First-principles data

DFT-LDA gives ordered SrTe0.25S0.75 (No. 221) a ne − no of 0.000. GGA-PBEsol gives ordered RbI0.25Br0.75 (No. 221) a ne − no of 0.000. GGA-PBEsol gives 3R-copper aluminum oxide (under an applied pressure of 16 GPa) a ne − no of -0.414. GGA-PBEsol gives Cd2TiSnO6 (No. 146) a ne − no of -0.139. GGA-PBEsol gives ordered Rb0.75K0.25Cl (No. 221) a ne − no of 0.000. GGA-PBEsol predicts that alpha-cesium chloride (No. 221) has a ne − no of 0.000. GGA-PBEsol gives zincblende beryllium telluride (+0.75% (001) biaxial strain) a ne − no of -0.017. Measurements on ZrO2 (baddeleyite, P21/c) find a size of the birefringence of 0.07 (greatest minus least index). GGA-PBEsol predicts that anatase-type zirconia has a ne − no of -0.048.